Cs1 F6 Hg1 Sc1 (space group P312, No. 149), neutral interstitial hydrogen, simulation box of 27 atoms by DFT-r2SCAN → total magnetic moment per cell 1 μ_B, largest atomic spin magnetic moment 0.310 μ_B
C2 Ge3 (space group Imm2, No. 44) by DFT-r2SCAN → cell length a 3.360 Å, unit-cell parameter b 17.06 Å, c lattice constant 4.783 Å, ρ_calc 5.862 g/cm^3, mean nearest-neighbour (NN) spacing 2.033 Å, min. internuclear distance 1.988 Å
Ga2 O4 Sn1 (space group Ama2, No. 40), neutral interstitial helium, simulation box of 42 atoms by DFT-HSE06 → maximum change in position of a host atom 0.146 Å
Mg1 Ra2 Sb2 (space group Ibam, No. 72), tin incorporated on the antimony sublattice, 1-in-12 replacement by DFT-r2SCAN → theoretical occupied-unoccupied gap 0.269 eV
ZrCo2P2, (100) film, about 7 Å thick (on the ordered crystal's own axes), with Mn for the outermost Co by DFT-HSE06 → net magnetic moment μ 0.91 μB/atom
Fe1 P4 Si4 (space group P1, No. 1) by PBEsol+DMFT → largest screened d-shell local moment in the paramagnetic phase 0.000 μ_B, max. d-shell μ_inst 1.521 μ_B
(110) Mo10 Ta1 surface (space group C2/m, No. 12), 4.1 Å thick film by DFT-r2SCAN → density of states within about 0.2 eV of the Fermi energy 0.880 states/eV per atom
CdGaAsS (space group R3m), (11-20) surface, 8.1 Å film by DFT-r2SCAN → surface energy σ 0.54 J m⁻²